Mg3CdTe4 [P-43m], Ti on Mg's site, an ordered alloy by hybrid DFT (HSE06) -> distance from the Ti atom to its nearest neighbour, Te (charge +2) 2.61 Å, displacement of the Ti atom from the lattice site (charge +2) 0.01 Å, distance from the Ti atom to its nearest neighbour, Te (charge +1) 2.71 Å, displacement of the Ti atom from the lattice site (charge +1) 0.01 Å